DFT results

DFT (r2SCAN) run on Ta5Be12Bi28 in P3m1 finished: ΔEf = 0.0 eV/atom
DFT (r2SCAN) run on Fe-Ga-Al compound Fe₇Ga₅Al₁₉ in R3, rhombohedral finished: net magnetic moment μ = 0.0 μB per atom
DFT (r2SCAN) run on CaScAsF₂(11-20) in P3m1, trigonal finished: surface energy = 0.8 J/m²
DFT (r2SCAN) run on potassium bismuth fluoride KBiF₄ in Pnma, orthorhombic finished: B0 = 59 GPa
DFT (r2SCAN) run on copper silver phosphide CuAgP₄ in P2₁, monoclinic finished: net magnetic moment μ = 0.0 μB per atom
hybrid DFT (HSE06) run on Ca2In2O5 in Pnma finished: computed bandgap = 2.7 eV
r2SCAN+rVV10, with independent particles run on Hf-Ru-Ir-Ga compound HfRu₂Ir₂Ga₃ in R3m, rhombohedral finished: Im(ñ) of the film at 193 nm = 2.27, n (film, λ = 193 nm) = 2.28, film thickness required to reach an optical density of 3 at 193 nm = 46 nm
DFT (r2SCAN) run on Ti₄C₂N(201) in Cmmm, orthorhombic finished: surface energy = 1.8 J/m²